Task: estimate the DD-PBE0 on HSE06 geometries result for a Va_Si-H_i pair in zinc-blende SiGe (ordered alloy, charge state -1, S = 1, approximate C3v symmetry).
Answer: total spin population on the Ge atoms 1.22 electrons, total spin population on the H atoms 0.06 electrons and total spin population on the Si atoms 0.71 electrons

Task: estimate the PBEsol on HSE06 geometries result for a Ge_Si-Zn_Si pair in diamond cubic elemental silicon (Fd-3m) (+1 charge state, S = 3/2, near-C3v symmetry) (remark: the ground state is unsure; probably depends on the cell's size; sensitive to the k-mesh).
Answer: total spin population on the Ge atoms 0.18 electrons, total spin population on the Si atoms 2.58 electrons and total spin population on the Zn atoms 0.24 electrons

Q: What does r²SCAN on HSE06 geometries give for a vacancy of O next to a vacancy of O in α-quartz GeO2 (P3121) (charge +1, spin 1/2, about C1 symmetry) (remark: this charge is never the stable one)?
A: The total spin population on the Ge atoms is 0.68 electrons and the total spin population on the O atoms is 0.32 electrons.